Computed values

FeCoB3 (Cmcm) | r2SCAN | formation energy -0.1 eV/atom
BiSbTe3 (P21/m) | r²SCAN+rVV10 | density 6.96 g/cm³ | energy above competing phases -1 meV/atom | cohesive energy 2.77 eV/atom
monazite-type LaAsO4 | HSE06 | formation energy -2.5 eV/atom; vs experiment: formation enthalpy = -1556.9 kJ/mol (298 K)
LiGeSbSe3 (P3m1), gap: HSE06, wavelength: 1550, thickness: 500 | r²SCAN+rVV10 with independent particles and HSE06's gap, at 1550 nm | refractive index at 1550 nm, if that lies below the direct gap 4.40 | birefringence at 1550 nm, if that lies below the direct gap 0.288
MgB4 (Pnma), (210) surface | r²SCAN+rVV10 | surface energy 2.0 J/m2
bismuth arsenide BiAs (R3m) | Meep, on r²SCAN+D4 | wire-grid extinction ratio at 248 nm 15.9 dB | wire-grid transmittance at 248 nm 44 %
SrSnTeO6 (P312) | HSE06 | calculated least direct gap 4.72 eV
Nb5Mo (P4/mmm) | r²SCAN+rVV10 | volume 17 Å³/atom